Calculated properties

Compound	Symmetry	Case	Method	Result
Rb2NaTa3O9	P-3m1	fixed K2NaTa3O9 cell	optB86b-vdW	calculated smallest valence-to-conduction band gap at the same k-point 2.404 eV
HgGa4P4Se	R3m	+1.5% biaxial strain in the (0001) plane, other dimensions held	DFT-HSE06	lowest zone-centre optic mode frequency (negative when imaginary) 29.07 cm⁻¹